Computed values

According to r²SCAN, trigonal LaScNpO6 (P-31c, trigonal) has an elastic modulus c11 of 223 GPa, an elastic modulus c12 of 129 GPa, an elastic modulus c13 of 89.1 GPa, an elastic modulus c33 of 129 GPa, an elastic modulus c44 of 56.8 GPa and an elastic modulus c15 of 15.8 GPa.
At the r²SCAN level, tetragonal Ti4CrRh3 (P4/mmm, tetragonal) shows an elastic modulus c11 of 217 GPa, an elastic modulus c12 of 186 GPa, an elastic modulus c13 of 137 GPa, an elastic modulus c33 of 302 GPa, an elastic modulus c44 of 64.5 GPa and an elastic modulus c66 of 74.1 GPa.
According to r2SCAN+U, monoclinic K2Co(SeO3)2 (C2/m, monoclinic) has an elastic modulus c44 of 15.7 GPa, an elastic modulus c55 of 15.8 GPa, an elastic modulus c66 of 43.8 GPa, an elastic modulus c15 of -1.4 GPa, an elastic modulus c25 of 0.2 GPa and an elastic modulus c35 of -0.1 GPa.
According to r²SCAN, TaMnSi (Amm2) has an elastic modulus c44 of 122 GPa, an elastic modulus c55 of 162 GPa and an elastic modulus c66 of 168 GPa.
According to r2SCAN+rVV10, monoclinic Cs3PaPu2S6 (C2/m, monoclinic) has an elastic modulus c44 of 24.9 GPa, an elastic modulus c55 of 25.4 GPa, an elastic modulus c66 of 25.8 GPa, an elastic modulus c15 of -13.2 GPa, an elastic modulus c25 of 12.8 GPa and an elastic modulus c35 of 0.1 GPa.
According to r2SCAN+U, monoclinic NiTeO4 (P21/c, monoclinic) has an elastic modulus c44 of 140 GPa, an elastic modulus c55 of 104 GPa, an elastic modulus c66 of 129 GPa, an elastic modulus c15 of 34.0 GPa, an elastic modulus c25 of -25.9 GPa and an elastic modulus c35 of 22.5 GPa.
According to r²SCAN, Sr3(BO3)2 (Pnnm) has an elastic modulus c11 of 141 GPa, an elastic modulus c12 of 60.9 GPa, an elastic modulus c13 of 73.0 GPa, an elastic modulus c22 of 137 GPa, an elastic modulus c23 of 43.4 GPa and an elastic modulus c33 of 136 GPa.
At the r2SCAN+rVV10 level, SrSn3S4 (Pm) shows an elastic modulus c44 of 20.3 GPa, an elastic modulus c55 of 19.2 GPa, an elastic modulus c66 of 46.2 GPa, an elastic modulus c15 of 3.8 GPa, an elastic modulus c25 of -1.4 GPa and an elastic modulus c35 of 6.7 GPa.
According to r²SCAN, tetragonal BaAu3In4 (P4/mmm, tetragonal) has an elastic modulus c11 of 99.0 GPa, an elastic modulus c12 of 37.7 GPa, an elastic modulus c13 of 55.3 GPa, an elastic modulus c33 of 95.5 GPa, an elastic modulus c44 of 26.1 GPa and an elastic modulus c66 of 19.1 GPa.
According to r²SCAN, tetragonal La2Pd3GaAl4 (P-4m2, tetragonal) has an elastic modulus c11 of 141 GPa, an elastic modulus c12 of 64.7 GPa, an elastic modulus c13 of 88.2 GPa, an elastic modulus c33 of 122 GPa, an elastic modulus c44 of 31.5 GPa and an elastic modulus c66 of 15.1 GPa.
At the r²SCAN level, orthorhombic Y4Pd3Cu (Pmm2, orthorhombic) shows an elastic modulus c11 of 104 GPa, an elastic modulus c12 of 70.7 GPa, an elastic modulus c13 of 60.8 GPa, an elastic modulus c22 of 116 GPa, an elastic modulus c23 of 78.4 GPa and an elastic modulus c33 of 122 GPa.
According to r2SCAN+rVV10, triclinic C6H18FeHgN4S5Sb2 (P-1, triclinic) has an elastic modulus c44 of 6.4 GPa, an elastic modulus c55 of 6.6 GPa, an elastic modulus c66 of 8.3 GPa, an elastic modulus c14 of 0.1 GPa, an elastic modulus c15 of -1.6 GPa and an elastic modulus c16 of -0.2 GPa.